Simulation summary

Q: What does G0W0@ωB97X-D3(BJ)//ωB97X-D3(BJ) give for gaseous ZrCl(OMe) (name: chloro(methoxo)zirconium) (remark: not checked against measurements; a ground state's spin is unsure)?
A: The IE of occupied level 1, numbered from the top with degenerate levels merged is 6.9 eV, the IE of occupied level 2, numbered from the top with degenerate levels merged is 7.1 eV, the IE of occupied level 3, numbered from the top with degenerate levels merged is 11.2 eV, the IE of occupied level 4, numbered from the top with degenerate levels merged is 11.5 eV, the IE of occupied level 5, numbered from the top with degenerate levels merged is 11.5 eV and the IE of occupied level 6, numbered from the top with degenerate levels merged is 12.1 eV.